Within mBEEF, SiGeS2Se2 in P1 is found to have an energy of mixing from GeSSe and SiSSe in the Cc structure of -5.343 meV/atom.
Within PBEsol+D3(BJ), SiGe3S4Se4 in P1 (remark: doubtful: it includes the strain energy of another functional's geometry) is found to have an energy of mixing from GeSSe and SiSSe in the Cc structure of -1.822 meV/atom.